Simulation summary

compound & symmetry & case & method & result \\
\hline
La$_3$AsTe$_3$(0 0 1) surface & P2$_1$/m & - & r2SCAN & r2SCAN energy change on adsorption of H$_2$O without dissociation -0.86 eV \\
In$_4$Sb$_3$Se & I-42m & - & r2SCAN+rVV10 & bulk modulus B$_0$ 42 GPa \\
Li$_3$Pb & Fm-3m & - & r2SCAN+rVV10 & net magnetic moment μ 0.00 μB/atom \\
laihunite (Fe$_3$Si$_2$O$_8$) & - & (1 0 0) slab & r2SCAN & ionization potential 6.31 eV \\
Cd$_2$Zn$_2$Te$_3$Se & Cmm2 & - & the study of doping limits (r2SCAN, against HSE06's band edges) & E$_{pin}$(p-type) − E$_{VBM}$ -0.38 eV; n-type Fermi-level pinning position below the conduction band edge -0.295 eV \\
Li7Ta5O16 & P1 & no spin & r2SCAN+U & V/N 10.9 A^3/atom \\
MnRh$_{16}$Pt$_7$ & Cm & - & r2SCAN & V/N 14.2 A^3/atom \\
Rh$_5$CdGa$_4$ & P4/mmm & - & r2SCAN & bulk modulus B$_0$ 192 GPa \\
BaCa$_2$In$_6$O$_{12}$ & P-6 & - & r2SCAN & computed VBM–CBM gap 2.75 eV \\
Sn3Te4 & R-3m & neutral Sn vacancy & r2SCAN & change in total cell magnetization due to one vacancy 0.00 μB \\
KZr$_4$Te$_8$ & R-3m & - & r2SCAN+rVV10 & V/N 36.4 A^3/atom \\
Sc2Nb3Si3 & Cmcm & (110) surface & r2SCAN & surface energy σ 2.03 J/m² \\
Ga$_2$GeO$_5$ & P-1 & - & r2SCAN & V/N 10.6 A^3/atom \\
Ir$_3$Se$_8$ & R-3 & - & RPBE & ΔE_H (RPBE) -0.744 eV; *CO adsorption energy ΔE from RPBE -1.54 eV; relative adsorption energy E$_{ad}$(H) − E$_{ad}$(CO) at the RPBE level 0.80 eV \\
Zn$_8$Ti$_7$RuN$_{16}$ & P1 & - & r2SCANh & enthalpy of formation -0.90 eV atom⁻¹ \\
Y$_4$IrGa$_3$ & Pmm2 & - & r2SCAN & bulk modulus B$_0$ 79 GPa \\